monoclinic Bi2RuO5 in P21/c, monoclinic by r2SCAN meta-GGA → mn* at 5° to the bc-plane normal 3.1 m_e, effective mass of electrons at an angle of 5° to the crystallographic c axis 7.1 m_e, electron effective mass along b 28 m_e